Calculated properties

compound  system  method  remark  breaking Si-Cl bond distance at the TS [Å]  net atomic Bader charges summed over the adsorbate in the transition state [e]  change in forward activation energy on including zero-point energy [eV]
reaction Si2Cl6* → SiCl2SiCl3* + Cl* on Si-terminated IrSi(011) (axes b < a < c) precovered with 5.1 F per nm²  supercell area of 1.57 nm²  rev-vdW-DF2  the saddle has no imaginary mode on a rigid slab  2.43  0.04  -0.03